Calculated properties

Within HSE06@PBE, the (001) surface of SiGe (C2/m) (6.7 Å film, hydrogen-capped) (remark: doubtful: the cell's symmetry or starting geometry may have kept it from a lower structure) is found to have an electron affinity of 3.09 eV.
Within TM, N substituting for O in IrO2 (Pa-3) (1 in 16) is found to have a density of states within about 0.4 eV of the Fermi level of 0.554 states/eV per atom.
Within HISS, the (11-20) surface of Zr2Pd3NiAl2 (P3m1) (4.2 Å film) (remark: doubtful: it includes the strain energy of another functional's geometry) is found to have a surface energy of 1.88 J/m2.
Y substituting for Ta in wolframite InTaO4 (P2/c) (1 in 4) was studied in PBEsol, where its net spin moment of the cell equals 2 μB and its largest spin moment on one atom equals 0.310 μB.